First-principles data

Crystal, Case, Theory, Remark, tr(ε∞)/3
"Pca2₁ HfO2 with 6.25% Sm on cation sites, compensated by vacancies on 1.56% of O sites", "unstressed, disorder represented by a single Hf30Sm2O63 quasirandom cell", DFT-r2SCAN, not checked against measurements, 4.67
HfO2 in the tetragonal P42/nmc phase with 6.25% scandium and 6.25% niobium substitution on the cation sublattice, "unstressed, disorder represented by a single Hf28Sc2Nb2O64 quasirandom cell", DFT-PBEsol, "not checked against measurements; the tetragonal cell is distorted, and is tetragonal only on average; the cell is held, and may deform if free", 5.24
polar orthorhombic (Pca21) Hf0.5Zr0.5O2 with Ti on 6.25% of the cation sites, "(111) film at +3% biaxial strain, one quasi-random Hf15Zr15Ti2O64 cell", DFT (LDA), not checked against measurements, 5.43
"Sc/H co-substituted tetragonal HfO2 of space group P42/nmc, with Sc on 3.12% of cation sites and H on 1.56% of anion sites", "unstressed, disorder represented by a single Hf31ScO63H quasirandom cell", r2SCAN+rVV10, not checked against measurements, 4.78
"tetragonal (P42/nmc) phase of Hf0.5Zr0.5O2 doped with La on 12.5% of cation sites, with 3.12% of the O sites vacant for charge compensation", "unstressed, disorder represented by a single Hf14Zr14La4O62 quasirandom cell", DFT-HSE06, "not checked against measurements; the tetragonal cell is distorted, and is tetragonal only on average", 4.50
"Sc/F co-substituted tetragonal ZrO2 of space group P42/nmc, with Sc on 12.5% of cation sites and F on 6.25% of anion sites", "unstressed, disorder represented by a single Zr28Sc4O60F4 quasirandom cell", r2SCAN+rVV10, not checked against measurements, 4.90
"tetragonal (P42/nmc) phase of ZrO2 doped with Sc on 6.25% of cation sites, with 1.56% of the O sites vacant for charge compensation", "in-plane cell vectors of the polar phase's (111) plane scaled by -3% biaxial strain, own orientation of lowest energy, one special quasi-random Zr30Sc2O63 cell", DFT-r2SCAN, "not checked against measurements; the tetragonal cell is distorted, and is tetragonal only on average", 4.88
"tetragonal (P42/nmc) phase of HfO2 doped with B on 12.5% of cation sites, with 3.12% of the O sites vacant for charge compensation", "unstressed, disorder represented by a single Hf28B4O62 quasirandom cell", r2SCAN+rVV10, "not checked against measurements; the tetragonal cell is distorted, and is tetragonal only on average; the cell is held, and may deform if free", 4.55